Within vdW-DF-C09, trigonal ZnPb2Se3 [No. 164] is found to have a c33 of 91.19 GPa, a c44 of 35.16 GPa, a Poisson's ratio νH in the Hill approximation of 0.331, an isotropic aggregate VP of 3.426 km/s, a polycrystalline transverse sound velocity of 1.721 km/s and a θD from elastic constants of 195.4 K.
rhombohedral Zr2Mo3Ir [No. 166] was studied in GGA-PBEsol, where its c33 equals 358.1 GPa, its c44 equals 54.90 GPa, its Poisson's ratio νH in the Hill approximation equals 0.363, its isotropic aggregate VP equals 5.407 km/s, its polycrystalline transverse sound velocity equals 2.510 km/s and its θD from elastic constants equals 324.9 K.
Within rVV10, rhombohedral Ca2GeI6 [No. 166] is found to have a c33 of 25.02 GPa, a c44 of 6.80 GPa and a Poisson's ratio νH in the Hill approximation of 0.282.
tetragonal MgAg2SnS4 [No. 82] was studied in GGA-PBEsol, where its c33 equals 72.60 GPa, its c44 equals 21.31 GPa, its Poisson's ratio νH in the Hill approximation equals 0.383, its isotropic aggregate VP equals 4.315 km/s, its polycrystalline transverse sound velocity equals 1.882 km/s and its θD from elastic constants equals 221.8 K.